Calculated properties

Sc3Zr2N4 (R-3m), (10-11) surface, 11.0 Å film | DFT (r2SCAN) | calculated band gap 0.00 eV